DFT results

## CsHS in I4/m
DFT-PBEsol results
atomic volume: 24.3 A^3/atom

## CsCrP₂S₇ in C2, N_S (site 4 of 4), 1 in 28
DFT-PBEsol results
remark: doubtful: two programs disagree under PBEsol
largest local spin magnetic moment μ_spin: 2.646 Bohr magnetons

## ScAlN₂ in Cm
DFT-r2SCAN results
cell length a: 13.22 Å
lattice constant b: 3.053 Å
c-axis lattice parameter: 6.103 Å

## Cr₂Se₂ClI in Pmm2, 2D form, 1 layer
rVV10 results
total magnetic moment per atom: 1.00 μB/atom

## In₂Ga₂STe₃ in R3m, (112̄0) face, 6.2 Å film
AM05 results
electron affinity (EA): 4.12 eV

## Rh₃Co₄ in R3̄m
DFT-r2SCAN results
cell length a: 2.617 Å
c-axis lattice parameter: 43.91 Å
mass per unit volume: 10.41 g cm⁻³
avg. NN distance r_NN: 2.553 Å
minimum interatomic distance: 2.454 Å

## Ta₆Al₇ in R3̄m
SevenNet-l3i5 (machine-learned potential) results
formation energy per atom: -0.27 eV/atom

## Cd₂HgZnSe₄ in Amm2
DFT-r2SCAN results
cell length a: 4.252 Å
lattice constant b: 8.537 Å
c-axis lattice parameter: 12.07 Å

## CuBi₃O₆ in P2/m, (110) face, 6.3 Å film
vdW-DF2 results
electron affinity (EA): 4.59 eV

## HfZrCTe in P6₃mc, neutral Cᵢ, 32-atom cell
DFT-r2SCAN results
average DOS within approximately ±0.4 eV of the Fermi level: 0.277 states/eV per atom

## BaMg₂AgSi in I4mm, (100) face, 9.1 Å film
HSEsol results
remark: doubtful: it includes the strain energy of another functional's geometry
γ_surf: 0.86 J/m^2

## Pt2AgB in R3m, (11-20) surface, 9.1 Å film
DFT-HSE06 results
electron work function: 4.74 eV

## TiTaNbRu₃ in P4mm
HSE03 results
theoretical band gap: 0.00 eV

## La₂PtSi₂ in C2/m, (010) face, 4.3 Å film
DFT-PBEsol results
γ_surf: 1.30 J/m^2

## Ti6InBi in Amm2, neutral Ti vacancy (site 3 of 4), 32-atom cell
DFT-HSE06 results
average DOS within approximately ±0.4 eV of the Fermi level: 0.776 states/eV per atom

## Cd₆ZnS₄Se₃ in R3m, neutral Vac_Se (site 3 of 3), 42-atom cell, from the pure elements
DFT-PBEsol results
ΔE_f: 2.47 eV